DFT results

Crystal & Symmetry & Functional & Remark & Formation energy from the elements [eV/atom] \\
\hline
hexagonal V$_{4}$SnN$_{2}$Se & P$\bar{6}$m2 & MS2 & doubtful: it includes the strain energy of another functional's geometry & -0.74 \\
HfZrGe2As2 & P4mm & RPA@r²SCAN & doubtful: it includes the strain energy of another functional's geometry & -0.73 \\
monoclinic BaSr$_{2}$Ca$_{2}$O$_{5}$ & C2/m & LDA & - & -3.31 \\
orthorhombic Hf$_{2}$NbN$_{3}$ & Immm & rev-vdW-DF2 & doubtful: it includes the strain energy of another functional's geometry & -1.70 \\
monoclinic Sr$_{2}$N$_{2}$F & C2/c & PBEsol & - & -1.61 \\
tetragonal La$_{2}$Ru$_{4}$ZnGe$_{3}$ & P$\bar{4}$m2 & AM05 & doubtful: it includes the strain energy of another functional's geometry & -0.42 \\
trigonal Cd$_{3}$Mg$_{3}$Se$_{5}$Te & P3m1 & PBEsol & - & -0.82 \\
orthorhombic HfNb$_{3}$N$_{4}$ & Pmm2 & HSE06 & doubtful: it includes the strain energy of another functional's geometry & -1.35 \\
orthorhombic CsCuS & Cmcm & MS-PBEl & - & -0.75 \\
cubic MnFeNiGa & F$\bar{4}$3m & MACE-MPA-0 (machine-learned potential) & - & -0.18 \\
Cd2SnS2Te & P3m1 & r2SCAN & - & -0.50 \\
cubic SrAu$_{5}$ & F$\bar{4}$3m & vdW-DF3-opt1 & - & -0.44 \\
Cd2As3P & C2 & PET-MAD-S 1.6 (machine-learned potential) & - & -0.13 \\
tetragonal Zr$_{4}$Ta$_{4}$CuAu$_{3}$ & I4mm & PBEsol & - & -0.27 \\
monoclinic Cs$_{2}$OsO$_{2}$Cl$_{4}$ & C2/m & r2SCAN & - & -1.52 \\
CoLi7 & I4/mmm & MACE-MPA-0 (machine-learned potential) & - & 0.16 \\
BaInBi & P3m1 & LDA & - & -0.66 \\
monoclinic ordered WSi$_{0.5}$Ge$_{0.5}$ & P2/m & N12 & - & 0.15 \\
RaMg2TeS2 & Immm & r2SCAN & - & -1.67 \\
monoclinic Pb$_{4}$Sn$_{2}$S$_{2}$Te$_{3}$Se & C2 & AM05 & - & -0.38 \\
monoclinic Y$_{6}$P$_{3}$Te$_{2}$S & C2/m & r2SCAN & - & -1.91 \\
rhombohedral Zn$_{7}$Se$_{5}$Te$_{2}$ & R3m & r2SCAN & - & -0.74 \\
trigonal Be$_{4}$CdZn$_{3}$Te$_{8}$ & P3m1 & LDA & doubtful: it includes the strain energy of another functional's geometry & -0.31 \\
orthorhombic CdPbSTe & Pmm2 & TPSS & - & -0.38 \\
Sc6YN7 & I4/mmm & PET-OMAD-S (machine-learned potential) & - & -2.04 \\
Ca4TeSe3 & R-3m & optB88-vdW & - & -2.08 \\
Hf2SnGeO8 & Cmm2 & WC & doubtful: it includes the strain energy of another functional's geometry & -2.57 \\
InAl2AsPSb & C2 & TPSS & doubtful: it includes the strain energy of another functional's geometry & -0.29 \\
tetragonal CoNiSn$_{4}$ & P4/mmm & BEEF-vdW & - & -0.09 \\
tetragonal TiVCo$_{2}$As$_{2}$ & P$\bar{4}$m2 & PET-OMat-S (machine-learned potential) & - & -0.61 \\
tetragonal VCo$_{3}$Ga$_{2}$ & P4/mmm & r2SCAN & - & -0.14 \\
monoclinic Ti$_{2}$HgCl$_{4}$ & C2/m & r2SCAN & doubtful: it includes the strain energy of another functional's geometry & -1.48 \\